Simulation summary

Task: estimate the HSE06 result for zinc chromate (I-4).
Answer: calculated band gap 3.67 eV

Q: What does HSE06 give for YAl(BO3)2 (R-3)?
A: The calculated band gap is 7.39 eV.